Calculated properties

Within rev-vdW-DF2//r2SCAN+rVV10, the reaction PH3(g) → PH2* + H* (dissociative adsorption; PH2 goes to the Al atom and H to the As atom) at two bonded surface atoms (bare Al and bare As) on GaAs(110) surface without adsorbates (surface supercell of 1.35 nm²) (remark: r2SCAN+rVV10 missed its lab check on barriers) is found to have an activation energy from the adsorbed state of 1.32 eV, an ETS relative to separated reactants of 0.48 eV and a reverse activation barrier Ea(rev) of 1.07 eV. The reaction Al-O + H2O → Al-OH + H-O of one molecule with one Al-O bond in LaAlO3 with an amorphous structure (at one 1.76 Å bond picked for a low transition state and for a low product, with the attacked Al bonded to 4 O, and the leaving O to 2 Al and 1 La at angles of 95° and 121° to the bond) was studied in r2SCAN+rVV10 (remark: barely checked against measurements; a learned potential made the glass; other bonds change too; probably about 0.2 eV too low, to judge by coupled cluster on molecules; the search is unsure in glasses with a metal; includes the molecule's move from another atom, where it may react more easily; next to no barrier is left with zero-point energy; the attacked bond doesn't fully break), where its ETS − E(lowest state of the molecule beside the bond) equals 0.05 eV. The reaction O-SiH2(NEt2)* + NH2 → O-SiH2(NEtCHMe)* + NH3 (hydrogen abstraction by a radical; following O-H* + SiH2(NEt2)2 → O-SiH2(NEt2)* + HNEt2; the grafted Si is bonded to one O of the surface) on hydroxylated α-cristobalite SiO2(101) (single silanols, 4.9 OH/nm²) (simulation cell of area 1.63 nm²) was studied in rev-vdW-DF2//r2SCAN+rVV10 (remark: not checked against measurements; depends by tenths of an eV on whether the radical is hydrogen-bonded; depends on whether the radical takes a hydrogen bond), where its activation energy from the adsorbed state equals 0.17 eV. Within rev-vdW-DF2//r2SCAN+rVV10, the reaction N-Zr(NH2)2(NMe2)* + NH3 → N-Zr(NH2)3* + HNMe2 (co-reactant's ligand exchange; following N-H* + Zr(NMe2)4 → N-Zr(NMe2)3* + HNMe2 and then N-Zr(NMe2)3* + NH3 → N-Zr(NH2)(NMe2)2* + HNMe2 and then N-Zr(NH2)(NMe2)2* + NH3 → N-Zr(NH2)2(NMe2)* + HNMe2; the grafted Zr is bonded to one N, one NH and one NH2 of the surface) on β-Si3N4(0001) with respective NH2 and NH surface densities of 6.0 and 6.0 nm⁻² (simulation cell of area 1.50 nm²) (remark: r2SCAN+rVV10 missed its lab check on barriers) is found to have an activation energy from the adsorbed state of 0.84 eV, a TS energy relative to isolated reactants of 0.16 eV, an activation barrier for the reverse reaction, starting from the adsorbed products of 0.38 eV and an overall activation energy (maximum energy increase from any state to any later state, including desorption) of 0.92 eV. The etch step (*Ge)Si(OH)3 + HF(g) + H2O(g) → *GeH + H2O(g) + SiF(OH)3(g) (HF breaking the last Si-Ge back bond, with H2O as the proton's relay) on Ge(111), with one H on each top Ge atom (1.25 nm² cell) was studied in HSE06-D3(BJ)//r2SCAN+rVV10 with a ωB97M-V cluster correction (remark: r2SCAN+rVV10 missed its lab check on barriers), where its activation energy from the adsorbed state equals 1.11 eV, its TS energy relative to isolated reactants equals 0.16 eV and its Ea,rev (from adsorbed products) equals 1.93 eV. Within rev-vdW-DF2//r2SCAN+rVV10, the reaction O-H* + Sn(tBu)(NMe2)3 → O-Sn(tBu)(NMe2)2* + HNMe2 (first ligand exchange) on hydroxylated α-phase Al2O3(0001) at 15.3 bridging OH per nm² (simulation cell of area 1.37 nm²) (remark: r2SCAN+rVV10 missed its lab check on barriers; a lower path may exist) is found to have an activation energy from the adsorbed state of 0.82 eV, a TS energy relative to isolated reactants of -0.20 eV and an activation barrier for the reverse reaction, starting from the adsorbed products of 0.00 eV. The reaction Ga(CH3)3(g) + H* → Ga(CH3)2* + CH4(g) (exchange with a surface group; the two bonds swap partners) at a surface Si atom on hydrogen-covered silicon (111) surface (surface supercell of 1.15 nm²) was studied in RPBE//r2SCAN+rVV10 (remark: not checked against measurements), where its activation energy from the adsorbed state equals 1.39 eV, its ETS relative to separated reactants equals 1.58 eV, its Ea,rev (from adsorbed products) equals 1.97 eV and its overall activation energy, largest rise from any state to a later one, with desorption included equals 1.58 eV. Within PBE0-D3(BJ) on r2SCAN+rVV10 geometries, the reaction Na-O + NH3 → Na-NH2 + H-O of one molecule with one Na-O bond in Na2Si2O5 with an amorphous structure (one site picked for a low TS, d(Na–O) = 2.27 Å, CN(attacked Na) = 4 O, CN(leaving O) = 1 Si + 3 Na, angles to the bond at O = 88°, 120°, 139°) (remark: barely checked against measurements; a learned potential made the glass; other bonds change too; probably about 0.2 eV too low, to judge by coupled cluster on molecules; the search is unsure in glasses with a metal; a higher saddle may lie on the way) is found to have an ETS − E(lowest state of the molecule beside the bond) of 1.22 eV. Within rev-vdW-DF2//r2SCAN+rVV10, the etch step (*Si)2SiH2 → the surface without it + SiH2(g) (SiH2 leaving; once the site has reacted with 1 H2) on dimerized Si0.5Ge0.5(100)-(2×1) with all dimer atoms singly capped by hydrogen (silicon atom with starting bonds of 1.49 and 1.49 Å to hydrogen and 2.35 and 2.35 Å to silicon, losing the 2.35 Å bond, 1.22 nm² simulation cell) (remark: r2SCAN+rVV10 missed its lab check on barriers; no saddle was found; one random arrangement of the alloy) is found to have a reaction barrier of 4.37 eV. Within RPBE//r2SCAN+rVV10, the reaction SiH3* + H* → SiH4(g) (recombinative desorption) at an adatom and the nearest rest atom (N-SiH3 and In-H) on N-adatom-decorated InN(0001)-(2×2) covered with H apart from the reacting site (surface supercell of 1.30 nm²) (remark: r2SCAN+rVV10 missed its lab check on barriers; the reference surface relaxed to a lower form) is found to have an activation energy Ea of 2.47 eV and an Ea,rev (from adsorbed products) of 0.01 eV. The ligand transfer F* + SiCl3(CH3) → Cl* + SiFCl2(CH3), which hands Cl to a top Sc atom (originally bonded to 5 F) on ScF3(100) (5-fold-coordinated site) (cell area 1.62 nm²) was studied in ωB97M-V//r2SCAN+rVV10 (remark: r2SCAN+rVV10 missed its lab check on barriers; the barrier may be largely the molecule's release from another site), where its activation energy from the adsorbed state equals 0.27 eV, its transition state energy with respect to the separated reactants equals -0.55 eV and its reverse activation barrier relative to the adsorbed products equals 0.48 eV. Within HSE06-D3(BJ)//r2SCAN+rVV10, the reaction O-H* + InMe2(dmp) → O-InMe2* + NMe2Pr (first ligand exchange; dmp = 3-dimethylaminopropyl) on hydroxylated (111) surface of bixbyite-type In2O3, bearing 3.4 bridging OH groups per square nanometre (surface supercell of 1.78 nm²) (remark: r2SCAN+rVV10 missed its lab check on barriers; a higher saddle may lie on the way) is found to have an activation energy from the adsorbed state of 0.93 eV, an ETS relative to separated reactants of -0.41 eV and an Ea,rev (from adsorbed products) of 1.20 eV. Within r2SCAN+rVV10, the reaction O-H* + HfCl4 → O-HfCl3* + HCl (first ligand exchange) on monoclinic HfO2(-111) ALD starting surface with 2.3 terminal hydroxyls and 2.3 bridging hydroxyls (OH) per nm² (surface supercell of 1.31 nm²) (remark: this method missed its lab check on barriers; other bonds change too) is found to have an activation energy from the adsorbed state of 1.09 eV. The etch step CHF3(g) → CHF2 (on 3 Re) + F (on 1 Re) (CHF3 breaking its C-F bond) on bare Re(0001) (1.05 nm² cell) was studied in r2SCAN+rVV10 (remark: not checked against measurements; a lower path may exist), where its activation energy from the adsorbed state equals 1.48 eV, its transition state energy with respect to the separated reactants equals 1.21 eV, its barrier height for the reverse reaction equals 1.93 eV and its maximum energy climb along the reaction path, from any state to a later one equals 1.48 eV.